First-principles data

With r²SCAN+D3(BJ)-ATM, we obtain for a neutral vacant Cu site (2-fold site) in vesignieite (BaH2Cu3V2O10) (space group C2/m, #12) (36-atom cell) (remark: not the ground state) a net μ_spin per cell of 7 Bohr magnetons and a maximum local spin moment of 0.885 Bohr magnetons.
With DFT-HSE06, we obtain for a neutral Cu vacancy (next to 8 Au, 2 Cu and 2 Ni) in NiAu4Cu3 (space group Pmmm) (32-atom cell) a DOS within ~0.4 eV of E_F of 0.283 states/eV per atom.
Calculations on Pd substituting for Li in LiSb3O8 (space group P21/c) (1 in 4) with DFT-r2SCAN yield a substitution energy of 5.07 eV.
Calculations on a two-dimensional crystal of MoReS3Se (space group P2/m, #10) (1 layer) with rVV10 yield a formation energy per atom of -0.50 eV per atom.
With revTPSS, we obtain for a sheet of beta-TeI (space group C2/m) (1 layer) an ionization energy of 5.91 eV.
Calculations on a neutral Li interstitial in Li3SbNi2O6 (space group C2/m, #12) (36-atom cell) with DFT-HSE06 yield a calculated energy of the lowest unoccupied state relative to the highest occupied state of 0.951 eV, a net μ_spin per cell of 11 Bohr magnetons and a maximum local spin moment of 1.728 Bohr magnetons.
Calculations on Ba2SrMg3O6 (space group C2) with DFT (LDA) yield a cell volume per atom of 15.7 Å^3/atom.
Calculations on the (10-11) CoAs2O6 surface (space group P-31m, #162) (9.1 Å film) with r²SCAN+rVV10 (remark: not the ground state) yield an ionization energy of 6.80 eV.